Calculated properties

With r²SCAN+rVV10, we obtain for a cubic Ni(111)/rhombohedral GaGeTe(0001) stack (remark: this method failed a lab check: work of separation) a work of separation of 1.07 J m⁻². Calculations on a cubic ScAl3(100)/tetragonal AgAlS2(101) stack with r²SCAN+rVV10 (remark: this method failed a lab check: work of separation) yield a work of separation of 1.58 J m⁻².